First-principles data

When the reaction H2O2 + GeCl2(OH)(OGeH3) → GeCl2(OH)(OOH) + GeH3(OH) in aqueous solution (undissociated molecules at 1 mol/L in pure water, no explicit solvent) is calculated with r2SCAN-D4/SMD//B3LYP-D4 (remark: checked against only a few measurements), the Gibbs free energy of reaction at 25 °C is 20.7 kJ mol⁻¹.
When SiH3OH on Si-terminated tetragonal WSi2(112) is calculated with r2SCAN+rVV10//rev-vdW-DF2 (remark: the same calculation in rev-vdW-DF2 missed its lab check on binding energies), the ΔG of adsorption at 200 °C and a pressure of 10 Pa, harmonic adsorbate model is 0.50 eV, the ΔG of adsorption at 300 °C and a pressure of 10 Pa, harmonic adsorbate model is 0.74 eV and the ΔG of adsorption at 400 °C and a pressure of 10 Pa, harmonic adsorbate model is 0.97 eV.
We ran r2SCAN ΔSCF on r2SCAN+rVV10 geometries on an O atom (in C2H3O2; bonded to C; accepting 2 H bonds from O) of reacted acetic acid (split into C2H3O2 (on Hf) and H (on O)) on hydroxylated monoclinic HfO2(001), with 7.6 bridging OH per nm² (coverage 0.95 per nm²) (remark: its lab check passed, but had no case like this; other products may be lower) and found that its O 1s core-level binding energy (CLBE, from the surface's pre-adsorption vacuum level, aligned to one measured peak) is 536.70 eV, its O 1s core-level shift with respect to the substrate line is 1.40 eV, its initial-state O 1s chemical shift referenced to the substrate signal is 0.16 eV and its O 1s core-level shift from the substrate line (final-state part only) is 1.24 eV.
When a C atom (bonded to 3 H and C; one of 3 alike) of intact adsorbed dicobalt hexacarbonyl tert-butylacetylene on bare a-InGaZnO4 surface (coverage 0.86 per nm²) is calculated with HSE06 ΔSCF on r2SCAN+rVV10 geometries (remark: not checked against measurements; one small patch, and a learned potential made the glass), the core-level C 1s binding-energy shift (relative to C bonded to 3 H and C in gaseous CCTBA) is -0.03 eV.
We ran B3LYP-D4/C-PCM with no outer waters on [As(C4H3O6)(OH)3]⁻(aq) (octahedral, singlet, ligand bound by 2 alcohol O and 1 carboxyl O, protonated at carboxyl O; ligand, in any protonation state: L-tartrate) and found that its distance from the most positive H to its bonded O atom is 0.972 angstrom, its zero-point vibrational energy (ZPVE) is 325.4 kJ mol⁻¹ and its As coordination number is 6.
We ran r2SCAN+rVV10 on wurtzite AlN with 16.7% Mg and 8.33% V on the cation sublattice (stress-free, one quasi-random Al36Mg8V4N48 cell, single domain) (remark: not checked against measurements) and found that its piezoelectric tensor element e33 is 1.62 C/m2, its piezoelectric tensor element e31 is -0.54 C/m2, its piezoelectric tensor element e15 is -0.24 C/m2 and its e31,eff of a substrate-clamped thin film is -1.15 C/m2.
We ran HSE06 on substitutional N at the O site in amorphous In2O3 (at an O site originally bonded to In at 2.02 Å, In at 2.10 Å, In at 2.16 Å) (remark: a learned potential made the glass; not checked against measurements, and a related check on crystals missed; one site in one model) and found that its transition level ε(1+/1−) measured from the VBM is 1.95 eV.
We ran HSE06 (partly with r2SCAN force constants) + T-matrix and Boltzmann transport on a substitutional Al impurity at the Sn site (AlSn) in rutile stannic oxide (charge -1, no free-carrier scattering, 1e20 defects/cm³) (remark: the same calculation in r2SCAN missed its lab check on dopants that give free carriers) and found that its average phonon-defect scattering rate at 1.5 THz due to the mass difference only is 0.42 ns⁻¹, its average phonon-defect scattering rate at 2 THz due to the mass difference only is 1.3 ns⁻¹, its average phonon-defect scattering rate at 3 THz due to the mass difference only is 7.4 ns⁻¹, its average phonon-defect scattering rate at 4 THz due to the mass difference only is 27 ns⁻¹, its average phonon-defect scattering rate at 6 THz due to the mass difference only is 59 ns⁻¹ and its average phonon-defect scattering rate at 8 THz due to the mass difference only is 33 ns⁻¹.
When the reaction O2* → 2 O* on Ru(0001) precovered with 11.8 O per nm² (1.02 nm² cell) is calculated with optB88-vdW//rev-vdW-DF2 (remark: the same calculation in rev-vdW-DF2 missed its lab check on clean surfaces' barriers; any barrier to entering the layer is left out), the E_a,app (from the gas-phase reactant) is -0.93 eV.
We ran PBE0-D3(BJ)//ωB97X-D3(BJ) on the gas-phase dissociative electron attachment e⁻ + ZrF4(SMe2) → ZrF3(SMe2) + F⁻ (remark: not checked against measurements) and found that its thermochemical threshold at 0 K is 3.34 eV.
When a C atom (in C2H3O2; bonded to 3 H and C) of reacted acetic acid (split into C2H3O2 (on Zr) and H (on O)) on hydroxylated monoclinic ZrO2(-111), with 4.5 bridging OH per nm² (coverage 0.75 per nm²) is calculated with HSE06 ΔSCF on r2SCAN+rVV10 geometries (remark: its lab check passed, but had no case like this; other products may be lower), the C 1s core-level binding energy (CLBE, from the surface's pre-adsorption vacuum level, aligned to one measured peak) is 290.14 eV.
We ran r2SCAN+rVV10 on the band of the bend of SiH bonded to three Si (the higher in wavenumber of 2 such; one mode per cell) at the reacting site after the step BH3(g) + H* → BH2* + H2(g) (at a surface Ge atom next to Si) on H-covered Si(001)-2×1 (2.4 nm² cell) (remark: not checked against measurements; this method's intensities are noisy on Si and Ge, and weak ones by twofold or more; the product may have lower forms) and found that its IR intensity per cell with the field normal to the surface is 0.0 km/mol.
We ran PBE0-D3(BJ)//ωB97X-D3(BJ) on the gas-phase ion-pair formation e⁻ + CoF(CO)2 → Co(CO)2⁺ + F⁻ + e⁻ (remark: not checked against measurements) and found that its thermochemical threshold at 0 K is 8.23 eV.
We ran scalar-relativistic r2SCAN on an isolated pair of neutral Ir and Tl atoms (lowest electronic state found, spin-unrestricted) and found that its number of unpaired electrons (n_α − n_β) at r = 1.1 Å is 0.00, its number of unpaired electrons (n_α − n_β) at r = 1.2 Å is 0.00, its number of unpaired electrons (n_α − n_β) at r = 1.3 Å is 0.00, its number of unpaired electrons (n_α − n_β) at r = 1.4 Å is 0.00, its number of unpaired electrons (n_α − n_β) at r = 1.5 Å is 0.00 and its number of unpaired electrons (n_α − n_β) at r = 1.6 Å is 0.00.
When a lone titanium (Ti) atom on free-standing monolayer h-BN with an isolated B vacancy, lattice stretched 2% in both in-plane directions is calculated with RPBE on r2SCAN+rVV10 geometries (remark: not checked against measurements; leaving the opening costs more), the penetration barrier through the sheet from the landing site is 1.13 eV.
When the gas-phase dissociative electron attachment e⁻ + PGMEA → CH3CHOC(O)CH3⁻ + CH2OMe (parent molecule: 1-methoxy-2-propyl acetate) is calculated with B2GP-PLYP-D3(BJ)//ωB97X-D3(BJ) (remark: not checked against measurements), the thermochemical threshold at 0 K is 3.18 eV.